compound, case, theory, mean length of the stretching bonds [Å]
Si(100)-(2×1) with the dangling bond of each dimer atom saturated by H, "band of the Si-H stretch of SiH bonded to three Si (2 modes per cell) at the reacting site before the step Si-H* + HfCp(NMe2)3 → Si-Hf(C5H5)(NMe2)2* + HNMe2, computational cell 1.2 nm² in area", DFT (PBEsol), 1.506